Calculated properties

We ran PBEsol on Te substituting for Sb in AlSb (space group Cmc21) (under +0.5% of biaxial strain in the (11-20) plane, 6.25% Te) and found that its lattice constant a is 4.349 Å, its lattice constant b is 7.570 Å, its lattice constant c is 7.196 Å, its mean distance from the doped site to its 4 nearest neighbours is 2.763 Å and its change in volume per atom is 0.327 %. We ran vdW-DF-cx on HfVO4(001) surface (space group P21, #4) (14.9 Å thick) and found that its calculated band gap is 0.00 eV.